DFT results

Calculations on SrSn$_2$Cl$_6$ in P2$_1$2$_1$2$_1$ with r²SCAN+rVV10 yield a ΔH$_f$ of -1.8 eV/atom.